Pca2₁ ZrO2 with 6.25% Al on cation sites and 3.12% H on anion sites, zero stress, single Zr30Al2O62H2 SQS, single domain, axis 1 ∥ long axis, axis 3 ∥ P (fluorite reference) by r²SCAN+rVV10 (remark: not checked against measurements) => piezoelectric strain coefficient d33 -3.8 pm/V, piezoelectric strain coefficient d31 -2.6 pm/V, piezoelectric strain coefficient d32 -2.9 pm/V, piezoelectric strain coefficient d15 -3.4 pm/V, piezoelectric strain coefficient d24 8.8 pm/V, effective d33,f of a film clamped by its substrate, along c -5.60 pm/V
polar orthorhombic (Pca21) Hf0.25Zr0.75O2 with Ti on 3.12% of the cation sites, stress-free, one quasi-random Zr24Hf7TiO64 cell, single domain, axis 1 the long one and 3 along the polarization as counted from fluorite by HSE (remark: not checked against measurements) => piezoelectric strain coefficient d33 -2.0 pm/V, piezoelectric strain coefficient d31 -6.6 pm/V, piezoelectric strain coefficient d32 -2.5 pm/V, piezoelectric strain coefficient d15 -5.8 pm/V, piezoelectric strain coefficient d24 6.5 pm/V, effective d33,f of a film clamped by its substrate, along c -4.11 pm/V
Hf0.5Zr0.5O2:(Mg,Nb) in the polar Pca2₁ phase, on 6.25% and 12.5% of cation sites respectively, zero stress, single Hf13Zr13Nb4Mg2O64 SQS, single domain, axis 1 ∥ long axis, axis 3 ∥ P (fluorite reference) by HSE (remark: not checked against measurements) => piezoelectric strain coefficient d33 -1.8 pm/V, piezoelectric strain coefficient d31 -9.0 pm/V, piezoelectric strain coefficient d32 -1.8 pm/V, piezoelectric strain coefficient d15 -6.0 pm/V, piezoelectric strain coefficient d24 7.1 pm/V, effective d33,f of a film clamped by its substrate, along c -4.04 pm/V
polar orthorhombic (Pca21) HfO2 with Y on 6.25% of the cation sites and compensating vacancies on 1.56% of the O sites, with the dopants filling adjacent cation planes in turn, normal to the polar phase's b axis, stress-free Hf30Y2O63 cell, monodomain, 1 = long axis, 3 = polarization direction with fluorite as the nonpolar reference by DFT-LDA (remark: not checked against measurements) => piezoelectric strain coefficient d33 -3.1 pm/V, piezoelectric strain coefficient d31 -1.0 pm/V, piezoelectric strain coefficient d32 -2.2 pm/V, piezoelectric strain coefficient d15 -1.6 pm/V, piezoelectric strain coefficient d24 7.4 pm/V, effective d33,f of a film clamped by its substrate, along c -4.18 pm/V
polar orthorhombic (Pca21) Hf0.5Zr0.5O2 with K on 6.25% of the cation sites and compensating vacancies on 4.69% of the O sites, stress-free, one quasi-random Hf15Zr15K2O61 cell, single domain, axis 1 the long one and 3 along the polarization as counted from fluorite by HSE (remark: not checked against measurements; a more distorted form of the stress-free polar phase is lower) => piezoelectric strain coefficient d33 -0.8 pm/V, piezoelectric strain coefficient d31 -2.9 pm/V, piezoelectric strain coefficient d32 -3.6 pm/V, piezoelectric strain coefficient d15 -3.7 pm/V, piezoelectric strain coefficient d24 4.8 pm/V, effective d33,f of a film clamped by its substrate, along c -2.79 pm/V
polar orthorhombic (Pca21) Hf0.5Zr0.5O2 with Gd on 12.5% of the cation sites and F on 6.25% of the anion sites, stress-free, one quasi-random Hf14Zr14Gd4O60F4 cell, single domain, axis 1 the long one and 3 along the polarization as counted from fluorite by HSE (remark: not checked against measurements) => piezoelectric strain coefficient d33 -1.7 pm/V, piezoelectric strain coefficient d31 -3.6 pm/V, piezoelectric strain coefficient d32 -1.7 pm/V, piezoelectric strain coefficient d15 -3.3 pm/V, piezoelectric strain coefficient d24 6.4 pm/V, effective d33,f of a film clamped by its substrate, along c -3.30 pm/V
ZrO2:(Mg,W) in the polar Pca2₁ phase, on 6.25% and 6.25% of cation sites respectively, zero stress, single Zr28Mg2W2O64 SQS, single domain, axis 1 ∥ long axis, axis 3 ∥ P (fluorite reference) by DFT-LDA (remark: not checked against measurements) => piezoelectric strain coefficient d33 -3.5 pm/V, piezoelectric strain coefficient d31 -2.2 pm/V, piezoelectric strain coefficient d32 -2.4 pm/V, piezoelectric strain coefficient d15 -2.6 pm/V, piezoelectric strain coefficient d24 9.8 pm/V, effective d33,f of a film clamped by its substrate, along c -5.04 pm/V
wurtzite Al0.67Sc0.33N with As on 8.33% of the anion sites, stress-free, one quasi-random Al32Sc16N44As4 cell, single domain by r²SCAN (remark: the same calculation in r2SCAN+rVV10 missed its lab check) => piezoelectric strain coefficient d33 9.7 pm/V, piezoelectric strain coefficient d31 -3.8 pm/V, piezoelectric strain coefficient d15 -2.6 pm/V, effective d33,f of a film clamped by its substrate, along c 6.48 pm/V